Simulation summary

crystal  symmetry  case  method  result
alpha-cristobalite-like carbon dioxide  P41212, #92  (001)-oriented surface, 16.9 Å thick  MACE-MPA-0 (machine-learned potential)  E_surf -0.42 J/m^2
PdSi2Ti  P21/m, #11  -  PW91  density of states within about 0.2 eV of the Fermi energy 0.339 states/eV per atom